## Ga<sub>3</sub>AgAs<sub>2</sub>Se<sub>2</sub> (P-4m2)
r2SCAN+rVV10 results
enthalpy of formation: -0.5 eV atom⁻¹

## BiSeI (Pmmn)
r2SCAN+rVV10 results
enthalpy of formation: -0.4 eV atom⁻¹
observed: BiSeI (Pnma): formation enthalpy -27.2 kcal/mol (vapour pressure measurement)

## TiNiLi<sub>2</sub>O<sub>4</sub> (P2/c)
r2SCAN+U results
enthalpy of formation: -2.5 eV atom⁻¹

## LiRhF4 (Cmmm)
DFT-r2SCAN results
enthalpy of formation: -2.3 eV atom⁻¹